PKU-5 (Al4B6O15); r2SCAN meta-GGA; magnetization M: 0.0 Bohr magnetons per atom
Sn$_3$O$_4$ (tritin tetroxide) [C2/m]; optB86b-vdW; magnetization M: 0.0 Bohr magnetons per atom
KTh2Se6 [I4/mmm]; r2SCAN+rVV10; magnetization M: 0.0 Bohr magnetons per atom
magnesium nickel arsenide MgNiAs [Pnma]; r2SCAN meta-GGA; magnetization M: 0.0 Bohr magnetons per atom
intermetallic TmHg$_3$ [P6$_3$/mmc]; r2SCAN meta-GGA (remark: 4f moments left out); magnetization M: 0.0 Bohr magnetons per atom
ScSr$_2$AsS$_2$ [I4/mmm]; HSE06 hybrid DFT; magnetization M: 0.0 Bohr magnetons per atom
TlGaS2 [C2/c]; HSE06 hybrid DFT; magnetization M: 0.0 Bohr magnetons per atom
CsLi4BrCl4 [Amm2]; r2SCAN meta-GGA; magnetization M: 0.0 Bohr magnetons per atom
Zr2TiTc2 [I4/mmm]; DFT-LDA; magnetization M: 0.0 Bohr magnetons per atom
Zr$_2$MgI$_4$Cl$_2$ [P$\bar{3}$m1]; r2SCAN+rVV10; magnetization M: 0.0 Bohr magnetons per atom
intermetallic Ba$_4$PtHg$_3$ [Im$\bar{3}$m]; DFT (PBEsol); magnetization M: 0.0 Bohr magnetons per atom
lithium bismuth tantalum oxide LiBi$_2$TaO$_6$ [R3]; r2SCAN meta-GGA; magnetization M: 0.0 Bohr magnetons per atom